First-principles data

With rev-vdW-DF2, we obtain for SiH4(ads) → SiH3(ads) + H(ads) on Mo(110) at an O precoverage of 10.7 nm⁻² (1.12 nm² of surface per periodic cell) (remark: this method missed its lab check on clean surfaces' barriers; the layer has a lower arrangement that the search missed; it binds differently on the clean surface; the clean surface's value is doubtful) an E_TS(covered) − E_TS(clean), both relative to the gas phase of 2.22 eV.

Calculations on RuO4(ads) → RuO3(ads) + O(ads) on Ru(0001) at a H precoverage of 11.8 nm⁻² (1.02 nm² of surface per periodic cell) with RPBE//rev-vdW-DF2 (remark: the clean surface's value is doubtful) yield an E_TS(covered) − E_TS(clean), both relative to the gas phase of 1.29 eV.